First-principles data

compound; space group; method; remark; mixing energy relative to CoSi2 and RuSi2 in the Fm-3m structure [meV/atom]
CoRu3Si8; Pm-3m; MACE-MPA-0 (machine-learned potential); doubtful: the cell and its end members may not have kept one structure; -3.075